| formula | space group | case | method | remark | result | expt. |
|---|---|---|---|---|---|---|
| As₂Te₃ | - | 2D form, in-plane εxx = εyy = +2.4% | GLLB-SC | - | harmonic average of the effective mass of holes over crystal directions 0.377 m_0 | - |
| Al2TaNbO8 | Cm | +2% biaxial strain in the (010) plane | PBE | - | mean atomic volume 12 Å³/atom | - |
| CdCaAsBr | #25 | pressurized to 1 GPa | HSE06@PBE | - | calculated band gap 1.7 eV | - |
| SnHgCO | #160 | shear strain of +5.4% between the [11̄00] and [0001] directions | r²SCAN | without LO-TO splitting | highest phonon wavenumber at q = 0 (without LO–TO splitting) 609 cm-1 | - |
| ZrGeSi₂O₈ | #12 | +2.4% equibiaxial strain in (001), other strain components zero | r²SCAN | - | harmonic average of the effective mass of holes over crystal directions 1.568 m_0; E_strained − E_unstrained 19.69 meV per atom; mean in-plane stress (negative in compression) 13.89 GPa | - |
| AlBNP | #156 | in the GaBNP lattice | PBE+D3(BJ) | - | average nearest-neighbor distance 1.905 Å; average distance from the Al site to its first coordination shell 2.090 Å | - |
| zinc-blende AlP | F-43m | +2.4% biaxial strain in the (110) plane, other dimensions held | SevenNet-l3i5+D3(BJ) (machine-learned potential) | without LO-TO splitting | highest phonon wavenumber at q = 0 (without LO–TO splitting) 386 cm-1 | unstrained AlP (F-43m): zone-centre TO phonon 13.2 THz |
| zinc-blende ZnTe | - | -1% equibiaxial strain in (001) | PBE | - | E_strained − E_unstrained 1.259 meV per atom; mean in-plane stress (negative in compression) -0.621 GPa | - |